{"compound": "diffusion of the pair of substitutional Mg and a vacancy on Si sites along the coincidence interface of tetragonal MoSi2(110) with Ti-terminated TiN(111)", "system": "matched at 4:9 surface cells, rotated by 0.1°, TiN strained by 0.9% and 0.6%", "method": "r²SCAN", "remark": "this method missed its lab check; an idealized interface; may be too low, as the bulk's cell is small", "E_segr vs the same defect in bulk MoSi₂ (<0 = bound) [eV]": -1.56}